DFT results

compound  system  method  remark  minimum interatomic distance to Mo [Å]
an extra Mo atom in amorphous GeO2  charge +2, mean over cells' lowest sites  r2SCAN  this method missed its lab check; a learned potential made the glass  1.79
an extra Mo atom in amorphous Nb2O5  charge +3, mean over cells' lowest sites  r2SCAN  this method missed its lab check; a learned potential made the glass  1.96
molybdenum interstitial in amorphous Ga₂O₃  q = +4, average of the lowest-energy sites of the cells  r2SCAN  this method missed its lab check; a learned potential made the glass  1.93
single Mo interstitial in H-free a-SiOC containing 9% C  q = +1, average of the lowest-energy sites of the cells  r2SCAN  this method missed its lab check; the glass is a bond-switching model  1.96
an extra Mo atom in amorphous SiO2 with one OH group to six Si  charge +3, mean over cells' lowest sites  r2SCAN  this method missed its lab check; the glass is a bond-switching model  2.09
molybdenum interstitial in amorphous HfSiO₄  q = 0, average of the lowest-energy sites of the cells  r2SCAN  this method missed its lab check; a learned potential made the glass; charge or spin leaves the guest in some cells  2.09
an extra Mo atom in amorphous HfAl2O5  charge +1, mean over cells' lowest sites  r2SCAN  this method missed its lab check; a learned potential made the glass; charge or spin leaves the guest in some cells  2.12